According to DFT-PBEsol, the (001) surface of YAsTe [Pnma] (6.0 Å film) has a WF of 4.34 eV.
At the WC level, the (101) surface of Fe3Pt2 [I4/mmm] (7.9 Å film) shows a WF of 4.53 eV.
According to rev-vdW-DF2, a freestanding sheet of HfSe5 [Cmcm] (2-layer) (remark: doubtful) has a WF of 5.19 eV.
At the DFT-PBEsol level, a (11-20)-oriented slab of SrIrNiZn (~8 Å thick) shows a WF of 3.95 eV.
At the TASK level, the (100) face of K2PdTe2 [Immm] (thickness t = 12.0 Å) shows a WF of 2.98 eV.
At the r2SCAN+D3(BJ)-ATM+SOC level, the (110) face of WPd4Au [Pmmm] (thickness t = 6.8 Å) shows a WF of 5.10 eV.
At the DFT-HSE06 level, Si substituting for Sb in a sheet of SbSe2 (1 in 12) shows a WF of 5.45 eV.
At the DFT-HSE06 level, the (100) surface of NpAs2 [P4/nmm] (3.9 Å film) shows a WF of 4.79 eV.
At the BEEF-vdW level, the (010) face of VMoAs4 [Cm] (thickness t = 6.5 Å) shows a WF of 4.86 eV.
At the DFT-PBEsol level, the (110) face of Co4Pt3Pd2Ni [P4/mmm] (thickness t = 7.5 Å) shows a WF of 5.11 eV.
According to r2SCAN+SOC, the (100) surface of Ti3Ru [Immm] (9.2 Å film) has a WF of 3.45 eV.
At the optB88-vdW level, a (100) film of PdNiP (about 14 Å thick (on the ordered crystal's own axes), with Pt for the outermost Ni) shows a WF of 5.43 eV.
At the r2SCAN+SOC level, the (10-10) face of Ca2RhZn3 [P63/mmc] (thickness t = 9.2 Å) shows a WF of 2.60 eV.
According to r2SCAN+SOC, the (001) surface of PtBiSe [P213] (12.9 Å film) has a WF of 4.54 eV.
According to DFT-PBEsol, the (10-10) surface of Nb4V2C3 [P31m] (9.1 Å film) has a WF of 3.47 eV.
At the mBEEF level, the (110) face of Ta3Au [P4/mmm] (thickness t = 7.1 Å) shows a WF of 4.60 eV.
At the DFT-r2SCAN level, the (100) face of SrPdAuSi2 [I-4m2] (thickness t = 8.7 Å) shows a WF of 3.92 eV.
At the r2SCAN+SOC level, the (100) face of Pt4Pd4Bi [I4/mmm] (thickness t = 8.5 Å) shows a WF of 4.72 eV.
At the r2SCAN+rVV10 level, the (110) face of RuCu2Al3 [P4/mmm] (thickness t = 12.8 Å) shows a WF of 4.77 eV.
At the DFT-r2SCAN level, the (100) face of AgIn8 [I4/mmm] (thickness t = 9.8 Å) shows a WF of 3.96 eV.
According to DFT-PBEsol, the (101) face of ordered Mg2.5Zn0.5Cu2 [P4/mmm] (thickness t = 9.2 Å) (remark: doubtful: the differences between the cells may be largely numerical noise or rounding) has a WF of 3.89 eV.
According to OFR2, the (11-20) surface of ScPd2AgGa2 [P-3m1] (8.8 Å film) has a WF of 4.34 eV.
According to DFT-r2SCAN, the (010) face of URuB4 [Cmmm] (thickness t = 9.3 Å) has a WF of 3.13 eV.
At the v2-sregTM level, the (110) face of VMo [Fd-3m] (thickness t = 17.2 Å) shows a WF of 4.79 eV.
At the DFT (LDA) level, the (010) face of Nb5Al [Cmmm] (thickness t = 20.4 Å) shows a WF of 4.43 eV.
At the DFT-PBEsol level, a (11-20) film of ScCu4P2 (about 8 Å thick (on the ordered crystal's own axes), with Ag for the outermost Cu) shows a WF of 4.60 eV.
At the DFT-PBEsol level, a (10-10)-oriented slab of Sc3NiAl3Si2 (film thickness ~11 Å, plane indexed on the ordered lattice, Y replacing the outermost Sc atoms) shows a WF of 2.87 eV.
At the OFR2 level, the (110) surface of TiNb [P4/nmm] (6.9 Å film) shows a WF of 4.51 eV.
At the DFT-PBEsol level, the (110) face of HfAuIn [I4/mmm] (thickness t = 7.2 Å) shows a WF of 4.23 eV.
At the DFT-PBEsol level, the (100) face of Y2CuSe [Cmcm] (thickness t = 11.6 Å) shows a WF of 2.90 eV.
At the DFT-r2SCAN level, the (110) face of LaYRhCu [F-43m] (thickness t = 9.9 Å) shows a WF of 2.74 eV.
At the r2SCAN+rVV10 level, the (001) surface of Pt2Pd8Sn [C2/m] (17.8 Å film) shows a WF of 4.97 eV.